With PBEsol, we obtain for Ta₄NbMo₅ intermetallic (#123) a formation enthalpy of -0.2 eV/atom.

Calculations on Sn₄GaS₈ (tin gallium sulfide) (#216) with r²SCAN yield a formation enthalpy of -0.4 eV/atom.

Calculations on Mg₂NiO₃ (magnesium nickel oxide) (#164) with RPA@r2SCAN (remark: doubtful: it includes the strain energy of another functional's geometry) yield a formation enthalpy of -2.4 eV/atom.

Calculations on Ta₂MnPd₉ intermetallic (#139) (I4/mmm-ordered, unlike-pair fraction 56%) with r²SCAN yield a formation enthalpy of -0.5 eV/atom.

Calculations on Hf2NbS5Te (P3m1) with r2SCAN+rVV10 yield a formation enthalpy of -1.5 eV/atom.

With mBEEF, we obtain for Cd₃Zn₂Se₃Te₂ (#160) (remark: doubtful: it includes the strain energy of another functional's geometry) a formation enthalpy of -0.3 eV/atom.

With HSE06, we obtain for SnSiP₂ (#122) (remark: doubtful: it includes the strain energy of another functional's geometry) a formation enthalpy of 0.1 eV/atom.

With SevenNet-l3i5 (machine-learned potential), we obtain for Fe₄PdMn₄ intermetallic (#139) a formation enthalpy of 0.0 eV/atom.

Calculations on Sn₂C₁₁Si (#160) with PET-MAD-S 1.6 (machine-learned potential) yield a formation enthalpy of 0.6 eV/atom.

Calculations on Ga₃TeSe₂ (#12) with r2SCAN+D3(BJ) yield a formation enthalpy of -0.6 eV/atom.

Calculations on Ta₅Te₂ (tantalum telluride) (#139) with rev-vdW-DF2 yield a formation enthalpy of -0.2 eV/atom.

Calculations on MgLuPd₄In₂ intermetallic (#166) with HSE06 (remark: doubtful: it includes the strain energy of another functional's geometry) yield a formation enthalpy of -0.9 eV/atom.

Calculations on Pt₃Se₂ (platinum selenide) (#155) with SevenNet-l3i5 (machine-learned potential) yield a formation enthalpy of 0.0 eV/atom.

Calculations on Ti₆RuPd intermetallic (#200) with PBEsol yield a formation enthalpy of -0.3 eV/atom.

With RPA@r2SCAN, we obtain for NiAuPd₃In intermetallic (#187) a formation enthalpy of -0.2 eV/atom.

With PBEsol, we obtain for Na₂H₄GaO₄Cl (#129) a formation enthalpy of -1.5 eV/atom.

With LAK, we obtain for La₅Ag₄Al intermetallic (#123) (remark: doubtful: it includes the strain energy of another functional's geometry) a formation enthalpy of -0.2 eV/atom.

With r²SCAN, we obtain for RbGeO (#139) a formation enthalpy of -0.9 eV/atom.

With r2SCAN+rVV10, we obtain for HfSn₂SSe₅ (#156) a formation enthalpy of -0.9 eV/atom.

Calculations on Hf₄InC₂Bi (#187) with rMS-RPBEl yield a formation enthalpy of -0.7 eV/atom.

Calculations on NbRu₂ intermetallic (#194) with r²SCAN yield a formation enthalpy of -0.1 eV/atom.

Calculations on BaLa₅Se₈ (barium lanthanum selenide) (#82) with HSE06 yield a formation enthalpy of -2.3 eV/atom.

With r²SCAN, we obtain for Ga₄STe₅ (#12) a formation enthalpy of -0.2 eV/atom.

Calculations on Cr₂WCo₅ intermetallic (#65) with SevenNet-0 (machine-learned potential) yield a formation enthalpy of 0.0 eV/atom.